Simulation summary

At the DFT (r2SCAN) level, the (31-1) surface of Zn16PbSi16Sb31 [C2, #5] shows a γ_surf of 0.67 J/m2.
At the DFT (r2SCAN) level, CaCd7Zn8Se8S8 [P1, #1] shows a volume per atom of 24.2 Å³ per atom.
According to r2SCAN+rVV10, Cs2SbF5 [Cmcm, #63] has a density ρ of 4.90 g/cm^3, a decomposition energy (negative if stable) of -67 meV/atom and a cohesive energy (E_coh) of 3.99 eV atom⁻¹.
At the DFT (r2SCAN) level, the (011) surface of La4Co3O9 [Pnma] shows a γ_surf of 1.15 J/m2.
According to the study of adsorption in HSE06 (starting from r2SCAN's structures), the (010) surface of mercury zinc telluride (HgZn2Te3) [Cc, #9] has an energy of hydrogen adsorption with the Heyd–Scuseria–Ernzerhof (HSE06) functional of 1.37 eV.
According to DFT (r2SCAN), pseudowollastonite-type SrGeO3 has an ε∞ of 2.88, a lowest Γ-point optical vibrational wavenumber of 80 cm^-1 and a top of the phonon spectrum at Γ with the LO–TO correction applied of 895 cm^-1.
According to hybrid DFT (HSE06), cesium samarium cadmium selenide (CsSmCdSe3) [Cmcm, #63] (remark: 4f levels left out) has a computed smallest direct band-gap energy Eg,dir of 3.04 eV. Experiment gives CsSmCdSe3 (Cmcm) a band gap of 2.47 eV (single crystal, (010) face).
According to DFT (r2SCAN), the (20-3) surface of matsubaraite (Sr4Ti5Si4O22) [C2/m, #12] (remark: may be polar) has a γ_surf of 1.19 J/m2.
At the hybrid DFT (HSE06) level, potassium neodymium niobium oxide (KNd2NbO6) [P21/c, #14] (remark: 4f levels left out) shows a computed band-gap energy of 5.23 eV.
According to DFT (r2SCAN), TcAl4 intermetallic [Cm, #8] has a mean formation energy of a set of vacancies of 0.50 eV.
According to DFT (r2SCAN), a neutral Sr vacancy in LiSr3Pd [P-1] (Sr-rich) has an E_f of 0.87 eV.
According to RPBE, the (001) surface of MgHf intermetallic [P4/nmm, #129] (remark: on (001), next to Mg) has a final-state energy EFS for H2O dissociation (adjacent fragments, RPBE) of -1.49 eV.
At the DFT (r2SCAN) level, the (012) surface of hafnium nickel phosphide (Hf2NiP) [P21/m, #11] (spin polarization neglected) shows a γ_surf of 1.81 J/m2.
At the optB86b-vdW level, bismuth nickel telluride (BiNi2Te2) [P63/mmc, #194] shows a density ρ of 8.88 g/cm^3, a decomposition energy (negative if stable) of 4 meV/atom and a DOS(EF) of 0.60 per eV per atom.
At the r2SCAN+rVV10 level, La2Ir2Sn intermetallic [P4/mbm, #127] shows a density ρ of 11.07 g/cm^3, a decomposition energy (negative if stable) of 131 meV/atom, a cohesive energy (E_coh) of 6.15 eV atom⁻¹ and a DOS(EF) of 0.58 per eV per atom.
According to DFT (r2SCAN), gallium aluminum phosphide (GaAl2P3) [Cc, #9] has an ε∞ (r2SCAN) of 7.95.
According to DFT (r2SCAN), the (190) surface of Zn2GaO2N [Cmc21, #36] has a γ_surf of 1.42 J/m2.
According to B3LYP, Ba8Sr7Bi8ZnIn8O48 [P1, #1] has a volume per atom of 15.1 Å³ per atom.
At the DFT (r2SCAN) level, Cu2ZnSiTe2Se2 [C2, #5] shows a density ρ of 5.54 g/cm^3, a decomposition energy (negative if stable) of 37 meV/atom and a cohesive energy (E_coh) of 3.28 eV atom⁻¹.
At the DFT (PBEsol) level, YTa3N6 [Ia-3] shows a net spin moment of 0.00 Bohr magnetons per atom.
At the DFT (r2SCAN) level, hexagonal Tb(OH)3 shows a density ρ of 5.74 g/cm^3 and a decomposition energy (negative if stable) of -28 meV/atom. In experiments on it, the density is 5.72 g/cm³.
At the DFT (r2SCAN) level, SrCaMgSi2O7 [P21, #4] shows a density ρ of 3.34 g/cm^3, a decomposition energy (negative if stable) of 11 meV/atom and a cohesive energy (E_coh) of 6.13 eV atom⁻¹.
According to r2SCAN+rVV10, Ca3PdAs2 [Pnma] has an E_f of -1.22 eV atom⁻¹.
At the DFT (r2SCAN) level, Cd31CoO16Te16 [C2] (remark: the magnetic order is undecided) shows a net spin moment of 0.05 Bohr magnetons per atom.